Simulation summary

We ran DFT (PBEsol) on charge-compensated Y/Ce co-doped polar orthorhombic Hf₀.₅Zr₀.₅O₂ (Pca2_1) with Y on 6.25% and Ce on 3.12% of cation sites and vacancies on 1.56% of O sites (σ = 0, Zr₁₅Hf₁₄Y₂CeO₆₃ SQS (one configuration), homogeneous P reversal through Pbcm, O anions traversing the metal planes) (remark: the same calculation in r2SCAN+rVV10 missed its lab check; real films switch at far lower fields) and found that its intrinsic coercive field from max. dE/dP along the path, forward switching is 16.2 MV/cm and its intrinsic switching field from the maximum slope of the energy path, backward is 19.5 MV/cm.

We ran one-shot HSE06 on r2SCAN+rVV10 orbitals and geometries on a free-standing (101) slab of tetragonal (P42/nmc) HfO₂ with 6 cation layers (indexed on a 3.6 × 3.6 × 5.2 Å cell, bare, doped with 1 La for Hf and 1 interstitial H per 45 Å² cell, dopants in the outermost cation layer) (remark: not checked against measurements; the doped film is only metastable) and found that its dopant solution energy (H₂O and hexagonal La₂O₃ consumed, monoclinic HfO₂ formed) is -2.378 eV per La.

When a Si atom (in C3H9Si; bonded to 3 C, and to O of the surface) of the adsorbed product of the step O-H* + SiMe3(NMe2) → O-SiMe3* + HNMe2 on α-cristobalite SiO₂ (101) with a trimethylsiloxy grafting density of 2.4 nm⁻² and a surface OH density of 2.4 nm⁻² (θ = 0.61 nm⁻²) is calculated with r2SCAN ΔSCF on r2SCAN+rVV10 geometries (remark: not checked against measurements; one of several forms of this termination; the product may have lower forms), the EB(Si 2p3/2) − EB(Si 2p3/2, Si bonded to N and 3 C in SiMe3(NMe2) gas) is -0.17 eV, the initial-state part of the Si 2p3/2 shift (relative to Si bonded to N and 3 C in gaseous SiMe3(NMe2)) is 0.48 eV and the final-state (screening) part of the Si 2p3/2 shift (relative to Si bonded to N and 3 C in gaseous SiMe3(NMe2)) is -0.65 eV.

When a C atom (in C4H10AlO; bonded to H, O and 2 C) of the adsorbed product of the step Si-H* + AlMe2(OiPr) → Si-AlMe(OiPr)* + CH4 on Si(100)-(2×1) with the dangling bond of every dimer atom saturated by one H (θ = 0.85 nm⁻²) is calculated with r2SCAN ΔSCF on r2SCAN+rVV10 geometries (remark: not checked against measurements; the product may have lower forms), the chemical shift of the C 1s binding energy against C with H, O and 2 C neighbours in a free dimethylaluminium isopropoxide (DMAI) molecule is -1.03 eV, the initial-state part of the C 1s shift (relative to C bonded to H, O and 2 C in gaseous AlMe2(OiPr)) is 0.30 eV and the final-state (screening) part of the C 1s shift (relative to C bonded to H, O and 2 C in gaseous AlMe2(OiPr)) is -1.33 eV.